First-principles data

RPBE//rev-vdW-DF2 predicts that the reaction AlH2F* → AlHF* + H* on Al/Ni-terminated NiAl(110) (remark: this method puts whole depositions too far uphill) has a reaction energy (each species adsorbed separately) of -0.22 eV.
optB88-vdW//rev-vdW-DF2 predicts that *CH2N → *HCN + *H over Ni(111) (remark: not checked against measurements) has a reaction energy (each species adsorbed separately) of -0.01 eV.
RPBE//rev-vdW-DF2 gives the elementary step TaI5(ads) + H(ads) → TaI4(ads) + HI(ads) on the Si-terminated (10-12) surface of TaSi2 (remark: this method puts whole depositions too far uphill) a reaction energy (each species adsorbed separately) of 0.10 eV.
ωB97M-V//r2SCAN+rVV10 gives the reaction O-H* + Ru(tmm)(CO)3 → O-Ru(CO)3(tmm·H)* (Ru(tmm)(CO)3 = tricarbonyl(trimethylenemethane)ruthenium) at a full inhibitor layer of (dimethylamino)trimethylsilane (bound by SiMe3(NMe2) + H* → SiC3H9* + C2H7N; 2.8 per nm²) on a-SiO2 (4.1 OH/nm²) (supercell area of 1.45 nm²) (remark: not checked against measurements; one patch of a glass that a learned potential made; the slab has a lower form) a reaction energy (from the separated reactants to the adsorbed products) of 1.22 eV.
optB88-vdW//rev-vdW-DF2 gives the reaction CH2C(C)C(C)CH2O* → CH2C(C)C(C)CHO* + H* on Ru(0001) (remark: not checked against measurements) a reaction energy (each species adsorbed separately) of -0.18 eV.
HSE06-D3(BJ)//r2SCAN+rVV10 gives the reaction BH3(g) → BH2* + H* (dissociative adsorption) at two neighbouring rebonded atoms at a step's foot (bare Si and bare Si) on stepped silicon (001)-(2×1) surface, rebonded SB edge structure, all other surface sites capped by H (surface supercell of 4.73 nm²) (remark: not checked against measurements) a reaction energy (from the separated reactants to the product) of -2.45 eV.
rev-vdW-DF2 gives the reaction H2* + Cl* → HCl* + H* on Rh(111) precovered with 4.0 Cl per nm² (1.01 nm² cell) (remark: not checked against measurements; an adsorbed state may be short-lived) a reaction energy (each species adsorbed separately) of 0.69 eV.
r2SCAN+rVV10 predicts that the reaction [C5H7O2]* + Hf(NEtMe)4 → NEtMe* + [C5H7O2]Hf(NEtMe)3* (Hf(NEtMe)4 = tetrakis(ethylmethylamido)hafnium) at a full inhibitor layer of acetylacetone (enol) (bound by Hacac → C5H7O2* + ½ H2; 2.7 per nm²) on bare Cu(111) (1.48 nm² cell) (remark: not checked against measurements) has a reaction energy (from the separated reactants to the adsorbed products) of -0.59 eV.
optB88-vdW//r2SCAN+rVV10 predicts that the reaction O-H* + Ru(tmm)(CO)3 → O-Ru(CO)3(tmm·H)* (Ru(tmm)(CO)3 = tricarbonyl(trimethylenemethane)ruthenium) at a full inhibitor layer of 3-hexyne (bound by hexyne + H* → C6H11*; 2.5 per nm²), less one molecule per cell, on a-HfO2 (6.7 OH/nm²) (supercell area of 1.19 nm²) (remark: not checked against measurements; one patch of a glass that a learned potential made) has a reaction energy (from the separated reactants to the adsorbed products) of -0.48 eV.
optB88-vdW//rev-vdW-DF2 predicts that the reaction BC* → B* + C* on Ni/Si-terminated NiSi(111) (remark: not checked against measurements; the surface itself rearranges) has a reaction energy (each species adsorbed separately) of 0.19 eV.
optB88-vdW//rev-vdW-DF2 gives the reaction Pt(CH2CHCH2)2* → Pt(CH2CHCH2)* + CH2CHCH2* on Si-terminated PtSi(011) (axes b < a < c) (remark: this method puts whole depositions too far uphill) a reaction energy (each species adsorbed separately) of 0.02 eV.
rev-vdW-DF2 predicts that the dissociation of adsorbed H2 into 2 H adatoms on Mo(110) with C6H6 preadsorbed at 2.3 nm⁻² (A = 1.75 nm²) (remark: not checked against measurements) has a reaction energy (each species adsorbed separately) of -0.94 eV.
optB88-vdW//rev-vdW-DF2 gives the surface reaction AlH(CH3)F* → AlH(CH3)* + F* on the Al-terminated γ-TiAl(110) surface (remark: this method puts whole depositions too far uphill) a reaction energy (each species adsorbed separately) of 0.35 eV.
RPBE//rev-vdW-DF2 predicts that CH2CH(ads) → CH2C(ads) + H(ads) on Si-terminated CoSi2(111) (remark: not checked against measurements) has a reaction energy (each species adsorbed separately) of 0.60 eV.
r2SCAN+rVV10 gives the reaction Zn (adatom) + Ga (top layer) → Zn (top layer) + Ga (adatom) (an adatom's exchange into the top layer) on clean GaN(11-20) (1.14 nm² cell) (remark: not checked against measurements) a reaction energy of 0.37 eV and a reaction energy (to the product, at the best site found) of 0.30 eV.
r2SCAN+rVV10 predicts that the etch step *Pt + *F → PtF(g) (the Pt is an adatom, and takes F from the terrace) on Pt(111) with 0.9 F/nm² on the terrace (cell area 1.07 nm²) (remark: not checked against measurements; another form of the site takes a further ligand with no barrier; its electronic state is in doubt) has a reaction energy (to the adsorbed products, before desorption) of -0.89 eV.